Formula & Symmetry & System & Method & Theoretical band gap [eV] \\
\hline
Ca$_{3}$SeSi$_{2}$C & Cmmm & - & HISS & 0.0 \\
GaCdAsS & R3m & - & LDA & 0.5 \\
C2H2O4 & P21/c & at 2 GPa & GW (G0W0 from HSE06) & 7.1 \\
RuRhGa$_{2}$ intermetallic & P4/mmm & same cell size and shape as RuRhAl$_{2}$ & HSE12s & 0.0 \\
AlBP$_{2}$ & P3m1 & under 6 GPa & HSE12 & 1.2 \\
potassium yttrium indium chloride (KYIn$_{2}$Cl$_{6}$) & R3 & - & r2SCANh & 4.6 \\
CsRbCa2AsSb & P4mm & - & r2SCAN+SOC & 1.9 \\
KNa3S2 & P-4m2 & - & HSE06 & 3.4 \\
hafnium titanium oxide (HfTi$_{2}$O) & Cmmm & - & AM05 & 0.0 \\
scheelite-type strontium tungsten oxide & - & [110] axis strained uniaxially by -0.8% & HSE06 & 6.1 \\
lithium beryllium antimonide (LiBeSb) & F$\bar{4}$3m & - & LDA (VWN) & 0.8 \\
Na$_{3}$H$_{2}$At & I4/mmm & - & r2SCAN & 3.8 \\